Simulation summary

TaVO4 in I41md, No. 109; DFT-r2SCAN; theoretical density: 7.41 g/cm3; E_hull (compound itself excluded from the hull): -38 meV atom⁻¹; atomisation energy per atom: 6.92 eV atom⁻¹
Ba(N3)Cl in P21/m, No. 11; DFT-r2SCAN; theoretical density: 3.67 g/cm3; E_hull (compound itself excluded from the hull): 9 meV atom⁻¹; atomisation energy per atom: 4.61 eV atom⁻¹
Li2Cr2(PO4)3 in P-1, No. 2; r2SCAN+rVV10; theoretical density: 3.15 g/cm3; E_hull (compound itself excluded from the hull): 30 meV atom⁻¹; atomisation energy per atom: 5.36 eV atom⁻¹
Ba3Sn2 in I4/mmm, No. 139; r2SCAN+rVV10; theoretical density: 5.11 g/cm3; E_hull (compound itself excluded from the hull): 227 meV atom⁻¹; atomisation energy per atom: 3.33 eV atom⁻¹; total DOS at the Fermi energy: 0.51 per eV per atom
Tl3BiTe in P21/m; DFT-r2SCAN; theoretical density: 8.86 g/cm3; E_hull (compound itself excluded from the hull): 24 meV atom⁻¹; atomisation energy per atom: 2.36 eV atom⁻¹; total DOS at the Fermi energy: 0.04 per eV per atom
HfTi3N2 in Amm2, No. 38; DFT-r2SCAN; theoretical density: 7.42 g/cm3; E_hull (compound itself excluded from the hull): 29 meV atom⁻¹; atomisation energy per atom: 6.41 eV atom⁻¹; total DOS at the Fermi energy: 0.45 per eV per atom
LiCd2InS4 in Cm, No. 8; r2SCAN+rVV10; theoretical density: 4.14 g/cm3; E_hull (compound itself excluded from the hull): 21 meV atom⁻¹; atomisation energy per atom: 3.33 eV atom⁻¹
MoZn3 in I4/mmm, No. 139; DFT-r2SCAN; theoretical density: 8.46 g/cm3; E_hull (compound itself excluded from the hull): 271 meV atom⁻¹; atomisation energy per atom: 2.32 eV atom⁻¹; total DOS at the Fermi energy: 0.47 per eV per atom